Computed values

crystal; symmetry; method; result
wurtz-stannite Cu2MgSiS4; -; r2SCAN+U; compression modulus 77 GPa
MgCd2Se3; Imm2, No. 44; r2SCAN+rVV10; lattice thermal conductivity along the most conductive direction at 300 K (BTE, r2SCAN) 5.72 W/m·K